Calculated properties

Compound; Space group; Method; Remark; Result
Ba2P; Pnnm; PET-OMat-S (machine-learned potential); without LO-TO splitting; ω_max(Γ) 185 cm⁻¹
BaScAgTe3; Cmcm; DFT-PBEsol; doubtful: the gap is so narrow that the bands may be inverted; hole effective mass (harmonic mean over directions) 0.243 m₀
Ag3Cd2BiO6; C2/m; DFT-PBEsol; -; bulk elastic modulus 101 GPa
Nb3S5Se; P3m1; rVV10; -; volume per atom 20.5 Å3/atom